[LDA] Cu2Au2Cs4TeSe2S [P1, triclinic] (remark: doubtful: it includes the strain energy of another functional's geometry): E_mix (ref. Cs2AuCuTeSe and Cs2AuCuSeS, both Cm) = 4.048 meV atom⁻¹